Simulation summary

crystal & space group & case & method & remark & result \\
\hline
Ag4Pt & R-3m & - & PET-OMat-S (machine-learned potential) & - & bulk modulus K 112 GPa \\
ordered PtGe0.5Si0.5 & Pmc2_1 & - & DFT-LDA & - & N(E) within ~0.4 eV of EF 0.268 states/eV per atom \\
PdPtAu2 & P-6m2 & 4 + 4 superlattice & AM05 & doubtful: it includes the strain energy of another functional's geometry & ΔEf 0.04 eV/atom \\
As2MgV & P6_3/mmc & - & r2SCAN meta-GGA & doubtful: it includes the strain energy of another functional's geometry & ΔEf -0.48 eV/atom \\